Simulation summary

| Crystal | Symmetry | Case | Theory | Remark | γ_surf [J m⁻²] |
|---|---|---|---|---|---|
| SnMgN₂ | I-42d | (110) slab, d_slab = 8.5 Å | LDA | doubtful: it includes the strain energy of another functional's geometry | 1.85 |
| Pd₂MgSr | R-3m | (10-10) slab, d_slab = 7.8 Å | BEEF-vdW | doubtful: it includes the strain energy of another functional's geometry | 0.88 |
| NiZr₄Ge | I422 | (100) slab, d_slab = 13.0 Å | HSEsol | doubtful: it includes the strain energy of another functional's geometry | 2.24 |
| Cu₄PdPt₄ | I4/mmm | (100) slab, d_slab = 8.0 Å | EAM (force field) | - | 2.70 |
| Al₅Ni₄Ru | C2/m | (100) slab, d_slab = 17.8 Å | PBEsol | - | 2.13 |
| Hf6AuAs2 | P-62m | (10-10) surface, 19.3 Å film | rev-vdW-DF2 | doubtful: it includes the strain energy of another functional's geometry | 1.88 |
| Ti₂MgC | P6₃/mmc | (11-20) slab, d_slab = 7.7 Å | r2SCAN | - | 2.15 |
| SnPd₂La₂ | P4/mbm | (100) slab, d_slab = 15.6 Å | r²SCAN+SOC | - | 1.18 |
| BiGaO3 | Pcca | (001) surface, 14.9 Å film | HSE06 | - | 1.37 |
| B8 AlP | - | (10-10) slab, d_slab = 18.6 Å | HSE06 | doubtful: it includes the strain energy of another functional's geometry | 1.17 |
| AlRbO₂ | I-42d | (110) slab, d_slab = 15.8 Å | WC | doubtful: it includes the strain energy of another functional's geometry | 1.31 |
| NiSrH₆ | R-3m | (11-20) slab, d_slab = 4.7 Å | HSEsol+SOC | doubtful: it includes the strain energy of another functional's geometry | 0.53 |
| Cs₂Te₃ | Immm | (100) slab, d_slab = 4.4 Å | PET-MAD-S 1.6 (machine-learned potential) | - | 0.12 |
| CuAg₉ | P4/m | (110) slab, d_slab = 13.5 Å | LDA | doubtful: it includes the strain energy of another functional's geometry | 1.64 |
| ScHfCo2 | P4/mmm | (110) surface, 6.6 Å film | HISS | doubtful: it includes the strain energy of another functional's geometry | 2.04 |
| Mo₃TaTi | Fmm2 | (010) slab, d_slab = 4.5 Å | N12 | doubtful: it includes the strain energy of another functional's geometry | 2.68 |
| CaBaGe | Pnma | (100) slab, d_slab = 12.7 Å | SOGGA | doubtful: it includes the strain energy of another functional's geometry | 0.89 |
| PtSeTe | P21/m | (010) surface, 7.8 Å film | PBEsol | - | 0.97 |
| Al₄Ni₂CoIr | I4mm | (100) slab, d_slab = 10.0 Å | PET-OMat-S (machine-learned potential) | - | 1.73 |
| InAu2Sb | Pmmn | (100) surface, 4.3 Å film | LDA | doubtful: it includes the strain energy of another functional's geometry | 0.97 |
| V₂Ti | I4/mmm | (110) slab, d_slab = 8.6 Å | BEEF-vdW | doubtful: it includes the strain energy of another functional's geometry | 2.23 |
| PdTiP | Pnma | (001) slab, d_slab = 14.6 Å | r2SCAN | doubtful: it includes the strain energy of another functional's geometry | 1.70 |
| Cd₂OSe | Cmc2₁ | (110) slab, d_slab = 7.2 Å | HSE06 | doubtful: it includes the strain energy of another functional's geometry | 0.21 |
| Nb2Rh | I4/mcm | (101) surface, 4.0 Å film | r2SCAN | - | 2.37 |
| CdZnS2 | P-4m2 | (100) surface, 17.7 Å film | Stillinger-Weber (force field) | - | 1.02 |
| Y₃Se₂ | R-3c | (10-11) slab, d_slab = 5.7 Å | PBEsol | - | 0.88 |
| Ca2AsH | P4/nmm | (100) surface, 4.4 Å film | PBEsol | - | 0.58 |
| InCuAg₂S₄ | I-4 | (100) slab, d_slab = 11.2 Å | HSEsol | doubtful: it includes the strain energy of another functional's geometry | 0.17 |
| Zn₂Au₂MgBa | P-3m1 | (10-10) slab, d_slab = 7.8 Å | PBEsol | - | 0.85 |
| InMg₂Ba₆ | Fmmm | (001) slab, d_slab = 9.1 Å | HSE06 | doubtful: it includes the strain energy of another functional's geometry | 0.36 |
| Hf₂S | P6₃/mmc | (11-20) slab, d_slab = 8.4 Å | HSE06 | doubtful: it includes the strain energy of another functional's geometry | 1.98 |
| CaMgSb | I4/mmm | (100) surface, 8.8 Å film | HISS | doubtful: it includes the strain energy of another functional's geometry | 0.82 |